- TiV2N in No. 129: HSE06 density of states within about 0.2 eV of the Fermi level 0.533 states/eV per atom
- IrRhCoCu in No. 156, Ni_Co center, 1 in every 9 substituted: PBEsol density of states within about 0.4 eV of the Fermi level 1.052 states/eV per atom, spin polarisation near the Fermi level 1.49 %, net spin moment of the cell 24.24 μB, largest spin moment on one atom 1.872 μB
- Pt2CoNi4Al7 in No. 6: TPSS (remark: doubtful: it includes the strain energy of another functional's geometry) energy of formation -0.72 eV per atom
- Lu2Zr2O7 in No. 12: PBEsol volume 15.6 Å³ per atom
- rock salt barium monoxide in No. 225, H_O center, 1 in every 16 substituted: PBEsol (remark: doubtful: the moment doesn't fit the electron count, so bands are partly filled on this k-mesh) net spin moment of the cell 0.778 μB, largest spin moment on one atom 0.016 μB
- titanium(IV) sulfide in No. 141: PBEsol lattice constant a 6.807 Å, lattice constant c 9.575 Å
- Mg2Sc6N (111) surface in No. 225, film thickness 20.9 Å: HISS calculated band gap 0.00 eV
- Ag2CuVTe4 in P-42m, Cd substituting for Cu, 1 in 4: PET-OMat-S (machine-learned potential) substitution energy -0.09 eV